Simulation summary

| Crystal | Symmetry | System | Functional | Remark | Result |
|---|---|---|---|---|---|
| a shorted capacitor of wurtzite Zn0.67Mg0.33O (0001) between B-ended ZrB2(0001) electrodes | - | 8 cation planes thick, ordered alloy with zigzag chains of the rarer cation, AlB2-type ZrB2 strained to fit the film, abrupt single-domain model | PBEsol on r2SCAN+rVV10 geometries | not checked against measurements; carriers spilled into the film in r2SCAN+rVV10, so barriers and fields reflect a pinned band edge, not the interface | out-of-plane electric field in the film (negative if it opposes the polarization) 10.6 MV/cm |
| hydroxylated anatase TiO₂(001) surface (4.7 terminal OH/nm²) | - | F atom (bonded to Cl) of intact adsorbed ClF3, coverage 0.78 per nm² | r2SCAN ΔSCF on r2SCAN+rVV10 geometries | not checked against measurements; the real surface's full reconstruction is left out; partly dissociated, with a bond stretched by over 18% | initial-state part of the F 1s shift (relative to F bonded to Cl in gaseous ClF3, a mean over 3 such atoms) -1.32 eV |
| rhombohedral AlLaO₃ | - | defect pair of aluminum-site magnesium and the hydrogen interstitial (Mg(Al)–Hᵢ), in its lowest form at each charge | HSEsol | rough, as the host's stress is far from linear; not checked against measurements | relaxation volume (charge -2, Fermi level at the valence band top) 14.4 Å³; relaxation volume (charge -2, Fermi level at the conduction band bottom) 17.9 Å³; slope of the formation energy with tensile biaxial strain in the (001) plane (charge -2, Fermi level at the valence band top) -259 meV/%; slope of the formation energy with tensile strain under uniaxial stress along [100] (charge -2, Fermi level at the valence band top, minimum over orientations) -245 meV/%; slope of the formation energy with tensile strain under uniaxial stress along [100] (charge -2, Fermi level at the valence band top, maximum over orientations) 62 meV/% |
| gaseous GaH2(OiPr) | - | name: dihydrido(isopropoxo)gallium | G0W0@ωB97X-D3(BJ)//ωB97X-D3(BJ) | - | binding energy of occupied level 1 (counted from the highest, with levels of like energy grouped) 10.2 eV |
| (0001) surface of β-Si₃N₄ covered with NH₂ (6.0 nm⁻²) and NH (6.0 nm⁻²) | - | reaction N-H* + GeH4 → N-GeH3* + H2 (first ligand exchange), 1.50 nm² cell | RPBE//r2SCAN+rVV10 | not checked against measurements | adsorption energy before reaction (negative if bound) 0.19 eV; reaction energy (from the separated reactants to the separated products) 0.37 eV; reaction energy (from the separated reactants to the adsorbed products, before desorption) 0.41 eV; desorption energy of the gaseous product -0.04 eV |
| amorphous gallium zinc oxide with an atomic Ga:Zn ratio of 5:1 | - | O atom (bonded to 2 Ga and 1 Zn; 3.28 Å from the defect) (the higher in coupling of 2 such) at an O vacancy (charge +2; the missing O was bonded to 3 Ga and 1 Zn; nearest metals Ga at 1.9 Å, Ga at 2.3 Å, Zn at 2.5 Å, Ga at 2.8 Å and Ga at 3.0 Å) | r2SCAN | such values missed their lab check; a learned potential made the glass; includes a lasting rearrangement of the glass | quadrupole coupling C_Q of ¹⁷O 5.30 MHz; field-gradient asymmetry η 0.82 |
| Si₂Ti | Fddd | unsupported nanowire of diameter 0.43 nm with its axis along [001], made, with a the shortest axis and c the longest, 9 atoms per repeat, as Ti3Si6, 300 K, current along the wire | PBEsol on rescaled r2SCAN geometries | not checked against measurements; partly reconstructed from the ideal cut | ballistic conductance 0.833 G₀; ballistic conductance per cross-sectional area 0.441 ×10¹⁵ S/m²; ratio to the bulk's ballistic conductance per area 0.818; ratio to the bulk's conductivity (at the same constant relaxation time) 0.280; share of the ballistic conductance in the majority spin channel 58 % |
| amorphous InGaZnO4 with 6.9 OH per nm² | - | band of the O-H stretch of hydrogen-bonded OH bonded to In and Zr (one mode per cell) at the reacting site before the step O-ZrCl3* + H2O → O-ZrCl2(OH)* + HCl (earlier: ZrCl4 binds at O-H and loses Cl as HCl), 1.2 nm² cell | PBEsol | not checked against measurements; one small patch, and a learned potential made the glass; other bonds also changed, which the equation doesn't show | infrared intensity (per cell, field normal to the surface) 530 km/mol |
| 4H-SiC | P63mc | N on C's site next to Si on C's site, 4H polytype, charge 0, spin 1/2, on the hexagonal site of C and the quasi-cubic site of C, about Cs symmetry, nucleus: Si with 4 Si at 2.15 to 2.19 Å, part of the defect, 2.17 Å from the atom with the most spin | r2SCAN on HSE06 geometries | this charge is never the stable one; rough, as it's sensitive to the k-mesh; the isotropic part lacks core polarization | isotropic ²⁹Si hyperfine coupling a -25.3 MHz; axial ²⁹Si hyperfine coupling b (A∥ = a + 2b) -1.48 MHz |
| amorphous oxide with a metal composition of In:Ga:Zn = 1:1:2 | - | O atom (bonded to 3 In and 1 Zn; 2.78 Å from the defect) at an O vacancy (charge +2; the missing O was bonded to 2 In and 2 Zn; nearest metals Zn at 2.3 Å, In at 2.3 Å, In at 2.3 Å, Zn at 2.8 Å and Zn at 3.2 Å) | r2SCAN | such values missed their lab check; a learned potential made the glass | quadrupole coupling C_Q of ¹⁷O 0.71 MHz; field-gradient asymmetry η 0.64 |
| F/Si(110) at a coverage of one F on every top-layer Si atom | - | etch step F2(g) → F (on the site's neighbour Si) + F (on the site's own Si), with the surface's Si-Si parted (the first reaction of F2 near the Si-Si back bond of (*Si)(*SiF)2SiF), 1.25 nm² cell | r2SCAN+rVV10 | not checked against measurements | adsorption energy before reaction (negative if bound) -0.16 eV; reaction energy (from the separated reactants to the product) -7.06 eV |
| gas-phase dissociative electron attachment e⁻ + NbF5(NCMe) → NbF5⁻ + MeCN | - | NCMe: acetonitrile | B2GP-PLYP-D3(BJ)//ωB97X-D3(BJ) | not checked against measurements | thermochemical threshold energy at 0 K -0.95 eV |